DFT results

crystal	space group	case	theory	remark	result	lab value
a free-standing (101) film of 12 cation layers cut from polar orthorhombic (Pca21) ZrO2	-	polar axis c, 1×2 cell, with 1 × (O²⁻ added on the positive face and O²⁻ taken off on the negative face) per 74 Å² cell	LDA on r2SCAN+rVV10 geometries	not checked against measurements	surface energy (mean of both faces) 1.86 J m⁻²; relative energy ΔE referenced to monoclinic P21/c bulk 399.8 meV per cation; parent-crystal ΔE vs. bulk monoclinic (P21/c) 40.1 meV per cation; E_vac at the face with positive polarisation charge referenced to E_vac at the face with negative polarisation charge 0.51 eV	-
isolated slab with 5 metal-atom layers built from bulk P21/c Hf₀.₅Zr₀.₅O₂ in the (111) orientation	-	alternating Hf/Zr layers, 4 substitution(s) of 2 F for one O per 49 Å² cell on each side	r2SCAN+rVV10	not checked against measurements	surface energy (mean of both faces, relative to the crystal and free HF and H2O at 0 K) -0.78 J m⁻²; E − E_ref (ref.: bulk monoclinic P21/c with isolated HF and H₂O at 0 K) -238.8 meV per cation; substitution energy per O replaced with 2 F, relative to the clean slab, with HF as reactant and H₂O as by-product (negative if exothermic) -1.853 eV; magnitude of the vacuum potential step across the slab 0.20 eV; change in ionization potential relative to the bare film (from the bulk VBM, averaged over both surfaces) 2.49 eV	-
vacuum-separated HfO₂ (011) slab containing 8 cation planes and constructed from the non-centrosymmetric orthorhombic structure (space group Pca2_1)	-	polar axis ∥ c, 1 × (O → N at the P+ surface, O → F at the P− surface)/37 Å²	one-shot HSE06 on r2SCAN+rVV10 orbitals and geometries	not checked against measurements	surface energy (mean of both faces, relative to the crystal and free HF and NH3 and H2O at 0 K) 1.71 J m⁻²; energy relative to the bulk monoclinic (P21/c) phase and free HF and NH3 and H2O at 0 K 566.4 meV per cation; parent-crystal ΔE vs. bulk monoclinic (P21/c) 71.9 meV per cation	-
tantalum disilicide	#181	(112̄1) slab, outer planes as cut: Si/TaSi/Si/TaSi at depths of 0.0/0.1/1.5/1.6 Å	RPBE//rev-vdW-DF2	not checked against measurements	surface energy 2.32 J m⁻²	-
tungsten	#229	(210) slab, off-cut from (110), not reconstructed	r2SCAN+rVV10 on rescaled PBEsol geometries	not checked against measurements	surface energy 4.40 J m⁻²	W (Im-3m): mean surface energy = 2.8 J/m² (solid-vapor surface)
free-standing TiO₂ in the rutile structure (P42/mnm, (001) slab, thickness = 10 cation layers)	-	clean slab	one-shot HSE06 on r2SCAN+rVV10 orbitals and geometries	not checked against measurements	surface energy (mean of both faces) 1.31 J m⁻²	-
zirconium trialuminide	#139	(103) slab, outer planes as cut: Al/Al/Zr/Al at depths of 0.0/0.4/0.8/1.2 Å, axes: 4.0 × 4.0 × 17.3 Å	rev-vdW-DF2	not checked against measurements	surface energy (at mid-range chemical potentials) 2.17 J m⁻²; surface energy (Al-poor limit) 2.14 J m⁻²; surface energy (Al-rich limit) 2.21 J m⁻²	-
iridium monosilicide	#62	(110) slab, outer planes as cut: Si/Si/Ir2/Si at depths of 0.0/0.4/0.9/1.4 Å, axes: 5.6 × 3.3 × 6.3 Å	RPBE//rev-vdW-DF2	not checked against measurements	surface energy (at mid-range chemical potentials) 1.64 J m⁻²	-
a free-standing (110) film of 3 cation layers cut from rock salt (Fm-3m) ZnO	-	bare	r2SCAN+rVV10	not checked against measurements; unsure, as the film's gap is nearly or fully closed in r2SCAN+rVV10; it may have no barrier to the lower form; only metastable	surface energy (mean of both faces) 2.18 J m⁻²; energy referenced to the bulk hexagonal wurtzite (P63mc) crystal 1310.1 meV per cation; ΔE above the lowest-energy configuration found for the same film 43 meV per cation; magnitude of the vacuum potential step across the slab 0.00 eV	-
scandium monosilicide	#63	(100) slab, axes: 4.0 × 9.9 × 3.7 Å	rev-vdW-DF2	not checked against measurements	surface energy 2.03 J m⁻²	-
(110) slab in vacuum with 6 cation layers cleaved from bulk α-PbO₂-type SnO₂ (space group Pbcn)	-	hkl relative to a 4.7 Å × 5.7 Å × 5.2 Å cell, unpassivated	r2SCAN+rVV10	not checked against measurements	surface energy (mean of both faces) 1.72 J m⁻²; E − E_bulk(rutile, P42/mnm) 388.2 meV per cation; parent-crystal energy referenced to the bulk P42/mnm rutile phase 41.3 meV per cation; magnitude of the vacuum potential step across the slab 0.00 eV	-
nickel disilicide	-	(335) slab, fluorite structure, unreconstructed, terrace ending in a whole Si-Ni-Si layer, vicinal to (111), lowest-energy edge termination in PBEsol at midway chemical potentials, whose least coordinated atom is Si with 5 neighbours, stoichiometric	RPBE on rescaled PBEsol geometries	not checked against measurements	surface energy 1.05 J m⁻²	-
free-standing β-Ga₂O₃ (2̄01) slab (C2/m phase) with 6 cation layers	-	indexed on a 12.2 × 3.0 × 5.8 Å cell, 2×1 cell, with 2 × (O replaced by 2 F) on each face per 45 Å² cell	r2SCAN on r2SCAN+rVV10 geometries	not checked against measurements	surface energy (mean of both faces, relative to the crystal and free HF and H2O at 0 K) -0.27 J m⁻²; energy relative to the bulk β (C2/m) phase and free HF and H2O at 0 K -63.3 meV per cation; substitution energy per O replaced with 2 F, relative to the clean slab, with HF as reactant and H₂O as by-product (negative if exothermic) -1.891 eV; magnitude of the vacuum potential step across the slab 0.00 eV	-
a free-standing (01-11) film of 8 cation layers cut from hexagonal (P-3m1) La2O3	-	indexed on a 3.9 × 3.9 × 6.1 Å cell, bare	one-shot HSE06 on r2SCAN+rVV10 orbitals and geometries	not checked against measurements	surface energy (mean of both faces) 0.67 J m⁻²; energy relative to the bulk hexagonal (P-3m1) phase 143.7 meV per cation	-
cobalt disilicide	-	(331) slab, CaF2 type, unreconstructed, vicinal of (111), intact Si-Co-Si terrace layer, lowest-energy edge (PBEsol, midpoint μ), min. CN = 6 at Co, stoichiometric	r2SCAN+rVV10 on rescaled PBEsol geometries	not checked against measurements	surface energy 2.15 J m⁻²	-
nickel monosilicide	#62	(102) slab, outer planes as cut: Si/Ni/Si/Si at depths of 0.0/0.1/0.3/0.4 Å, axes: 5.2 × 3.4 × 5.6 Å	rev-vdW-DF2	not checked against measurements	surface energy (at mid-range chemical potentials) 1.99 J m⁻²; surface energy (Si-poor limit) 2.06 J m⁻²; surface energy (Si-rich limit) 1.92 J m⁻²	-